Si(110), with one H on each top Si atom, etch step (*Si)(*SiH)2SiBr + HF(g) → (*Si)(*SiH)SiBrF + *SiH2 (HF breaking the Si-Si chain bond), 1.25 nm² cell by HSE06-D3(BJ)//r²SCAN+rVV10 (remark: its k-points omit Γ, so the gap may be too wide) => calculated band gap of the thin slab before the reaction step, including surface states 2.51 eV, pre-reaction highest occupied energy level of the slab with respect to vacuum -5.71 eV, LUMO level of the slab before the etch step (E_vac = 0) -3.20 eV, calculated thin-slab bandgap (transition state, surface states included) 2.46 eV, calculated band gap of the thin slab with adsorbed products, including surface states 2.47 eV
adsorbate-free TiN(100) paired with non-crystalline SiO₂ bearing 4.1 OH per square nanometre, initial uptake of MoCl5 after the inhibitor 1,3-dimethylimidazol-2-ylidene (100 Pa; a full layer wherever it stays), precursor pressure of 10 Pa by transition-state theory on r²SCAN+rVV10 (no better than guessing on published processes) (remark: this method missed its lab check on sticking probabilities; first steps on ideal surfaces, not a film's selectivity; one patch of a glass that a learned potential made; the slab has a lower form; this approach missed its lab check on selectivity; uptake on SiO2 may be too low; uptake on TiN(100) may be too high) => log10 of the uptake rate on TiN(100) over that on SiO₂ at 250 °C 0.0, log10 of the uptake rate on TiN(100) over that on SiO₂ at 400 °C 1.8, log10 of the uptake rate on TiN(100) over that on SiO₂ at 550 °C 2.2
NaCl-type MgO with 1 Be substituted for Mg per 16 formula units, (001) film at +2% biaxial strain, space group Cm, pseudocubic axes a ≤ b, single domain at 0 K and fixed strain by r²SCAN+rVV10 with PBEsol's Born charges and ε∞ (remark: not checked against measurements; r2SCAN+rVV10 missed a lab check of how strain shifts anatase's soft mode; r2SCAN+rVV10 misses the rise in permittivity seen in real (Be,Mg)O films) => induced out-of-plane polarisation at a field of 1 MV/cm, in the softer sense 0.67 μC/cm², energy-storage density W at 1 MV/cm normal to the film in the softer sense 0.34 J/cm³
4H-SiC, Cd at the C position, at the 2b Wyckoff position with 4 Si nearest neighbours, average distance 1.88 Å by HSE06 => shortest Cd–Si separation, defect charge +4 2.40 angstrom, cadmium displacement from the lattice site in the +4 charge state 0.13 angstrom, shortest Cd–Si separation, defect charge +3 2.33 angstrom, cadmium displacement from the lattice site in the +3 charge state 0.15 angstrom, shortest Cd–Si separation, defect charge +2 2.32 angstrom, cadmium displacement from the lattice site in the +2 charge state 0.11 angstrom